Calculated properties

Crystal & Symmetry & Method & Result \\
\hline
trigonal Ga$_2$Co$_2$Ge & P$\bar{3}$m1, no. 164 & r2SCAN+rVV10 & density 8.33 g/cm^3; energy above the convex hull of competing phases 12 meV atom⁻¹; crystal binding energy relative to isolated atoms 4.19 eV atom⁻¹; electronic DOS g(E$_F$) 0.60 per eV per atom \\
tetragonal Sn$_2$TiO$_6$ & P4$_2$/mnm, no. 136 & HSE06 & calculated minimum vertical gap between the valence and conduction bands 3.58 eV; calculated SOC-corrected band gap 3.58 eV; density 6.15 g/cm^3; energy above the convex hull of competing phases 39 meV atom⁻¹ \\